Simulation summary

| compound | symmetry | case | functional | remark | electron affinity [eV] | measured |
|---|---|---|---|---|---|---|
| ordered Mg0.25Zn0.75O (010) | Amm2 | slab thickness = 11.9 Å | GGA-PBE | - | 5.8 | - |
| Bi5Sb3S6Se6 | - | 2D form | rVV10 | doubtful | 4.7 | - |
| ordered CdS0.2Se0.8 (100) | Imm2 | slab thickness = 4.3 Å | r²SCAN | - | 3.7 | - |
| YTaO4 (yttrium orthotantalate) | P21 | (100) facet, slab thickness = 10.2 Å | GGA-PBEsol | - | 3.9 | - |
| BiSb3Se4Te2 | Pm | 2D form, 1-layer | PBE+D3(BJ) | - | 4.6 | - |
| GaAlS3 (010) | C2/m | slab thickness = 7.2 Å | HSE06@PBE | - | 3.9 | - |
| β-Si3N4 | P63/m | (0001) surface, 4.4 Å film | revPBE | - | 4.3 | Si3N4 (amorphous): electron affinity = 2.1 eV |
| Li2CuO2 | Immm | (010) surface, 3.6 Å film | LDA | - | 3.1 | - |
| ordered AlP0.5As0.5 (11-20) | R3m | slab thickness = 11.9 Å | PBE+D3(BJ) | - | 4.5 | - |
| SnSSe | - | neutral Se-on-S antisite (site 2 of 3) in a sheet, 27-atom cell | HSE | doubtful | 4.9 | - |
| ZnGaPS | R3m | (11-20) surface, 5.7 Å film | GGA-PBE | - | 4.5 | - |
| ordered Hf0.5Zr0.5PCl | Pm | 2D form, 1-layer | PBE+D3(BJ) | doubtful | 4.6 | - |
| rutile magnesium difluoride (110) | - | slab thickness = 6.5 Å | GGA-PBEsol | - | 3.1 | - |
| ordered Cd0.2Hg0.2Zn0.6S (11-20) | R3m | slab thickness = 5.9 Å | GGA-PBE | - | 3.7 | - |
| ordered HgSe0.5Te0.5 (110) | Pmc21 | slab thickness = 7.7 Å | GGA-PBE | - | 4.3 | - |
| 3R-MoSSe | R3m | 2D form, 2L | HSEsol | doubtful | 4.8 | - |
| GaAlNP (11-20) | P3m1 | slab thickness = 7.1 Å | GGA-PBE | - | 4.3 | - |
| orthorhombic lead monoxide | - | 2D form, 1-layer | LDA | - | 2.5 | - |
| CdTeMoO6 | P-421m | 2D form, 1-layer | optB88-vdW | - | 5.0 | - |
| Ga5AlAs6 (010) | Cm | slab thickness = 12.2 Å | GGA-PBE | - | 4.0 | - |
| ordered Ge0.5Si0.5O2 (100) | Cmmm | slab thickness = 12.3 Å | PBEsol+D3(BJ) | - | 5.6 | - |
| MgGeO3 (magnesium metagermanate) | C2/m | (100) facet, slab thickness = 6.2 Å | HSE | - | 3.8 | - |
| Sc2GaN3 (10-10) | P-3m1 | slab thickness = 10.9 Å | revTPSS | - | 3.2 | - |
| La2SSe2 (11-20) | P-6m2 | slab thickness = 9.3 Å | GGA-PBE | - | 2.7 | - |